Calculated properties

| compound | symmetry | system | theory | result |
|---|---|---|---|---|
| TaS4 | C2/c | at 300 K | r2SCAN+rVV10 | lattice thermal conductivity 7.0 W/(m K); isotopically pure lattice thermal conductivity 7.0 W/(m K); lattice thermal conductivity in 100 nm grains 4.2 W/(m K); lattice thermal diffusivity 4.3 mm²/s; isochoric heat capacity 1.61 MJ/(m³ K); heat capacity weighted anharmonic linewidth percent of frequency 0.92 |
| yttrium borate | R-3c | for T = 600 K | r²SCAN | frequency below which heat is carried (50%) 83 cm-1; frequency below which heat is carried (90%) 224 cm-1 |
| Ca3Ta4O12F2 | R-3m | holes | r2SCAN with spin–orbit coupling | Seebeck coefficient at 600 K (doping 1e+18 per cm³) 795 μV/K; Seebeck coefficient at 600 K (doping 1e+19 per cm³) 597 μV/K; Seebeck coefficient at 600 K (doping 1e+20 per cm³) 398 μV/K; Seebeck coefficient at 600 K (doping 1e+21 per cm³) 202 μV/K |
| CsAgCl2 | Cmcm | holes | r2SCAN with spin–orbit coupling | Seebeck coefficient at 300 K (doping 1e+18 per cm³) 680 μV/K; Seebeck coefficient at 300 K (doping 1e+19 per cm³) 481 μV/K; Seebeck coefficient at 300 K (doping 1e+20 per cm³) 283 μV/K; Seebeck coefficient at 300 K (doping 1e+21 per cm³) 93 μV/K |